Calculated properties

HSE06 run on tetragonal Al5 Ni2 Pt2 Ru1 (space group P4mm) finished: computed band gap = 0.00 eV
r²SCAN+SOC run on monoclinic As3 Ga2 In2 P1 (space group C2), substitutional tellurium impurity at the arsenic site (site 1 of 2), site fraction 1/12 (remark: doubtful) finished: substitutional energy = 0.88 eV
PET-OMat-S (machine-learned potential) run on orthorhombic Ca4 N2 Pd1 (space group Cmcm), substitutional strontium impurity at the calcium site (4-fold site), site fraction 1/16 finished: substitutional energy = 0.24 eV
TM run on triclinic Mg11 Pt1 Sr1 (space group P-1), neutral platinum-on-magnesium antisite (next to 8 Mg and 2 Pt), 26-atom supercell, referenced to the pure elements (remark: doubtful: it includes the strain energy of another functional's geometry) finished: energy of formation = -1.23 eV